[RPBE-D3//r²SCAN+rVV10] MeCN adsorbed on α-cristobalite SiO2(101) with 4.9 single silanols per nm², non-dissociative adsorption, θ = 0.61 nm⁻² (remark: the same calculation in r2SCAN+rVV10 missed its lab check): E_slab+ads − E_slab − E_ads,free = -0.59 eV